Calculated properties

formula; space group; case; functional; remark; result
TiTa3Co8; No. 115; -3% biaxial strain in the (001) plane; PBEsol; -; average volume per atom 11.7 Å³ per atom
CsRe2O6; No. 227; -; PBEsol; -; magnetic moment per atom 0.22 Bohr magnetons per atom
ordered Mg0.5Zn0.5O; No. 156; -; SevenNet-l3i5 (machine-learned potential); -; average volume per atom 12.3 Å³ per atom
Cd4Zn3Se7; Imm2; -; Stillinger-Weber (force field); without LO-TO splitting; highest optical phonon frequency at Γ 323 1/cm